Computed values

rhombohedral Zn<sub>5</sub>Se<sub>4</sub>S (R3m), (11-23) slab by r2SCAN+rVV10 -> specific surface energy 0.70 J m⁻²
Ti3O5 (C2/m), (101) surface by r2SCAN -> specific surface energy 1.04 J m⁻²
tetragonal Fe<sub>13</sub>Rh<sub>3</sub> (P4/mmm), (112) slab by r2SCAN -> specific surface energy 2.56 J m⁻²
trigonal BaSn<sub>4</sub>O<sub>9</sub> (P321), (11-21) slab by r2SCAN -> specific surface energy 0.75 J m⁻²